Simulation summary

With DFT (LDA), we obtain for C12H16Cl4N2O6Pt (P-1) (P = 8 GPa) a harmonic average of the effective mass of holes over crystal directions of 1.167 m_e.
With r2SCAN+rVV10, we obtain for CF4 (C2/c) (remark: doubtful) a harmonic average of the effective mass of holes over crystal directions of 8.376 m_e.
With DFT-PBEsol, we obtain for Ti2ZrSnO8 (P422) (remark: doubtful) a harmonic average of the effective mass of holes over crystal directions of 1.833 m_e.
With BEEF-vdW, we obtain for AuLiSe (Cmcm) (remark: doubtful: it relaxed to a cell whose proportions differ from the given one's by over 8%) a harmonic average of the effective mass of holes over crystal directions of 1.197 m_e, a Voigt–Reuss–Hill shear modulus of 5.90 GPa, a Young's modulus (Voigt–Reuss–Hill average) of 16.27 GPa, a ν (Hill average) of 0.380 and an aggregate compressional wave velocity V_P of 2.241 km s⁻¹.
Calculations on C3H9ClSi (P2_1/m) (P = 1.5 GPa) with HSE06+D3 (remark: doubtful) yield a harmonic average of the effective mass of holes over crystal directions of 1.681 m_e.
Calculations on C18H4Cl4As4S4 (P-1) with r2SCAN+D3(BJ) (remark: doubtful: the cells may differ in a second way, such as a distortion that only some of them made, so their differences needn't come from the stated change) yield a harmonic average of the effective mass of holes over crystal directions of 2.415 m_e.
Calculations on Ga3In2P4Sb (Cm) (-2.4% uniaxial strain parallel to [010]) with DFT-PBEsol yield a harmonic average of the effective mass of holes over crystal directions of 0.118 m_e, a ΔE vs. the undeformed cell of 4.594 meV/atom and a uniaxial stress (tension positive) of -2.570 GPa.
With DFT-r2SCAN, we obtain for AlIn7Sb8 (Amm2) (remark: doubtful: the gap is so narrow that the bands may be inverted) a harmonic average of the effective mass of holes over crystal directions of 0.047 m_e.
With DFT-r2SCAN, we obtain for SrCu2O2 (I41/amd) (+2.25% uniaxial strain along [110]) a harmonic average of the effective mass of holes over crystal directions of 0.808 m_e, a ΔE vs. the undeformed cell of 1.248 meV/atom and a uniaxial stress (tension positive) of 1.276 GPa.
Calculations on Ca4Cd2As2BiSb (Cm) with DFT-PBEsol yield a harmonic average of the effective mass of holes over crystal directions of 0.198 m_e.
With optB86b-vdW, we obtain for C2H7N3O2 (P-1) a harmonic average of the effective mass of holes over crystal directions of 3.615 m_e.
Calculations on CH8N4O4Te (P-1) (-2% (100) biaxial strain) with r2SCAN+rVV10 yield a harmonic average of the effective mass of holes over crystal directions of 2.735 m_e, a ΔE vs. the undeformed cell of -0.076 meV/atom and an average in-plane stress (tensile positive) of -0.153 GPa.
Calculations on Bi4SnS7 (Cm) with DFT-PBEsol yield a harmonic average of the effective mass of holes over crystal directions of 0.372 m_e.
With r2SCAN+D3(BJ)-ATM, we obtain for C16H4I4N4 (P-1) (remark: doubtful) a harmonic average of the effective mass of holes over crystal directions of 0.994 m_e.
Calculations on C4H20Cl6Ir2O6 (P-1) (+1.6% (001) biaxial strain) with rVV10 (remark: doubtful) yield a harmonic average of the effective mass of holes over crystal directions of 7.928 m_e.
Calculations on Zn3CdSSe3 (Cm) with DFT-r2SCAN yield a harmonic average of the effective mass of holes over crystal directions of 0.324 m_e.
With PBEsol+D3(BJ), we obtain for CdNaI3 (R-3) (+2% (0001) biaxial strain) a harmonic average of the effective mass of holes over crystal directions of 1.631 m_e.
With DFT-r2SCAN, we obtain for CaS2O5 (C2/c) a harmonic average of the effective mass of holes over crystal directions of 4.829 m_e.
Calculations on C26H18Se2 (P-1) (P = 4 GPa) with HSE06+D3 (remark: doubtful) yield a harmonic average of the effective mass of holes over crystal directions of 2.451 m_e.
Calculations on PbTeO3 (P2_1/c) with DFT-PBEsol yield a harmonic average of the effective mass of holes over crystal directions of 1.252 m_e.
With r2SCAN+D3(BJ), we obtain for LuI3 (P6_3/m) a harmonic average of the effective mass of holes over crystal directions of 0.477 m_e.
With DFT-PBEsol, we obtain for CdPb4Se2Te3 (I4mm) (remark: doubtful: the gap is so narrow that the bands may be inverted) a harmonic average of the effective mass of holes over crystal directions of 0.278 m_e.
Calculations on CdAlPS (R3m) with DFT (LDA) yield a harmonic average of the effective mass of holes over crystal directions of 0.330 m_e.
With r2SCAN+D3(BJ), we obtain for SnCdO2 (Pmm2) (P = 8 GPa) (remark: doubtful) a harmonic average of the effective mass of holes over crystal directions of 0.395 m_e.